First-principles data

- Au₅Pt [C2/m, No. 12]: EAM (force field) volume 17.7 Å³ per atom
- α-cristobalite-like carbon dioxide: PBEsol theoretical smallest direct gap 6.646 eV